Computed values

crystal, symmetry, theory, result
cubic CrMnRuSn, F-43m, r2SCAN, states at the Fermi level per eV per atom of its element (Cr 3d) 0.49; states at the Fermi level per eV per atom of its element (Mn 3d) 0.19; states at the Fermi level per eV per atom of its element (Ru 4d) 0.54; states at the Fermi level per eV per atom of its element (Sn 5s) 0.021; states at the Fermi level per eV per atom of its element (Sn 5p) 0.19
orthorhombic TbCrB4, Pbam, r2SCAN, states at the Fermi level per eV per atom of its element (Tb 5d) 0.085; states at the Fermi level per eV per atom of its element (Cr 3d) 0.11; states at the Fermi level per eV per atom of its element (B 2p) 0.013
monoclinic Y2Mn2C3, C2/m, r2SCAN, states at the Fermi level per eV per atom of its element (Y 4d) 0.27; states at the Fermi level per eV per atom of its element (Mn 3d) 0.61; states at the Fermi level per eV per atom of its element (C 2p) 0.14
Ca2IrZnN, P4/mmm, r2SCAN, states at the Fermi level per eV per atom of its element (Ca 3d) 0.23; states at the Fermi level per eV per atom of its element (Ir 5d) 0.19; states at the Fermi level per eV per atom of its element (Zn 3d) 0.002; states at the Fermi level per eV per atom of its element (N 2p) 0.10
cubic Rh2Sb, Fm-3m, r2SCAN, states at the Fermi level per eV per atom of its element (Rh 4d) 0.46; states at the Fermi level per eV per atom of its element (Sb 5s) 0.036; states at the Fermi level per eV per atom of its element (Sb 5p) 0.16
tetragonal Ca2AgSb, P4/mmm, r2SCAN+rVV10, states at the Fermi level per eV per atom of its element (Ca 3d) 0.16; states at the Fermi level per eV per atom of its element (Ag 4d) 0.021; states at the Fermi level per eV per atom of its element (Sb 5s) 0.009; states at the Fermi level per eV per atom of its element (Sb 5p) 0.40
Y6BiS4, Cmcm, r2SCAN, states at the Fermi level per eV per atom of its element (Y 4d) 0.98; states at the Fermi level per eV per atom of its element (Bi 6s) 0.011; states at the Fermi level per eV per atom of its element (Bi 6p) 0.081; states at the Fermi level per eV per atom of its element (S 3p) 0.096
tetragonal NbRh5Ga4, P4/mmm, r2SCAN, states at the Fermi level per eV per atom of its element (Nb 4d) 0.85; states at the Fermi level per eV per atom of its element (Rh 4d) 0.34; states at the Fermi level per eV per atom of its element (Ga 4s) 0.032; states at the Fermi level per eV per atom of its element (Ga 4p) 0.085
hexagonal Zr2Co3Cu, P63/mmc, r2SCAN, states at the Fermi level per eV per atom of its element (Zr 4d) 1.10; states at the Fermi level per eV per atom of its element (Co 3d) 0.97; states at the Fermi level per eV per atom of its element (Cu 3d) 0.13
trigonal ScMgIn, P3m1, r2SCAN, states at the Fermi level per eV per atom of its element (Sc 3d) 0.95; states at the Fermi level per eV per atom of its element (In 5s) 0.035; states at the Fermi level per eV per atom of its element (In 5p) 0.29
tetragonal ScAu3, I4/mmm, r2SCAN, states at the Fermi level per eV per atom of its element (Sc 3d) 0.74; states at the Fermi level per eV per atom of its element (Au 5d) 0.076
tetragonal Ti6FeZn, I4/mmm, r2SCAN, states at the Fermi level per eV per atom of its element (Ti 3d) 1.04; states at the Fermi level per eV per atom of its element (Fe 3d) 0.57; states at the Fermi level per eV per atom of its element (Zn 3d) 0.013
La6Ir4Ag, Cmcm, r2SCAN, states at the Fermi level per eV per atom of its element (La 5d) 0.56; states at the Fermi level per eV per atom of its element (La 4f) 0.053; states at the Fermi level per eV per atom of its element (Ir 5d) 0.14; states at the Fermi level per eV per atom of its element (Ag 4d) 0.025
cubic La7Y, Fm-3m, r2SCAN, states at the Fermi level per eV per atom of its element (La 5d) 1.34; states at the Fermi level per eV per atom of its element (La 4f) 0.15; states at the Fermi level per eV per atom of its element (Y 4d) 1.72
monoclinic Sc6CS3, P21/c, r2SCAN, states at the Fermi level per eV per atom of its element (Sc 3d) 0.96; states at the Fermi level per eV per atom of its element (C 2p) 0.13; states at the Fermi level per eV per atom of its element (S 3p) 0.061
tetragonal ZrGeSb, P4/nmm, r2SCAN, states at the Fermi level per eV per atom of its element (Zr 4d) 0.52; states at the Fermi level per eV per atom of its element (Ge 4s) 0.017; states at the Fermi level per eV per atom of its element (Ge 4p) 0.15; states at the Fermi level per eV per atom of its element (Sb 5s) 0.010; states at the Fermi level per eV per atom of its element (Sb 5p) 0.22
Y2CuAl3, P3m1, r2SCAN, states at the Fermi level per eV per atom of its element (Y 4d) 0.63; states at the Fermi level per eV per atom of its element (Cu 3d) 0.11; states at the Fermi level per eV per atom of its element (Al 3p) 0.21
tetragonal Tl8Pb, I4/mmm, r2SCAN, states at the Fermi level per eV per atom of its element (Tl 6s) 0.088; states at the Fermi level per eV per atom of its element (Tl 6p) 0.31; states at the Fermi level per eV per atom of its element (Pb 6s) 0.052; states at the Fermi level per eV per atom of its element (Pb 6p) 0.45
Sr3Rh3P2, Pnma, r2SCAN, states at the Fermi level per eV per atom of its element (Sr 4d) 0.28; states at the Fermi level per eV per atom of its element (Rh 4d) 0.34; states at the Fermi level per eV per atom of its element (P 3p) 0.22
orthorhombic V12Ga3Ge, Pmmm, r2SCAN, states at the Fermi level per eV per atom of its element (V 3d) 1.27; states at the Fermi level per eV per atom of its element (Ga 4s) 0.019; states at the Fermi level per eV per atom of its element (Ga 4p) 0.25; states at the Fermi level per eV per atom of its element (Ge 4s) 0.016; states at the Fermi level per eV per atom of its element (Ge 4p) 0.18
orthorhombic Y3VB7, Cmcm, r2SCAN, states at the Fermi level per eV per atom of its element (Y 4d) 0.43; states at the Fermi level per eV per atom of its element (V 3d) 0.77; states at the Fermi level per eV per atom of its element (B 2p) 0.11
Nb2Ni3Pt4, C2/m, r2SCAN, states at the Fermi level per eV per atom of its element (Nb 4d) 0.67; states at the Fermi level per eV per atom of its element (Ni 3d) 0.68; states at the Fermi level per eV per atom of its element (Pt 5d) 0.32
hexagonal Ti3Rh2IrGa3, P-62m, r2SCAN, states at the Fermi level per eV per atom of its element (Ti 3d) 0.62; states at the Fermi level per eV per atom of its element (Rh 4d) 0.35; states at the Fermi level per eV per atom of its element (Ir 5d) 0.12; states at the Fermi level per eV per atom of its element (Ga 4s) 0.012; states at the Fermi level per eV per atom of its element (Ga 4p) 0.18
Ba3Rh4In4, I-43m, r2SCAN, states at the Fermi level per eV per atom of its element (Ba 5d) 0.54; states at the Fermi level per eV per atom of its element (Rh 4d) 0.89; states at the Fermi level per eV per atom of its element (In 5s) 0.099; states at the Fermi level per eV per atom of its element (In 5p) 0.64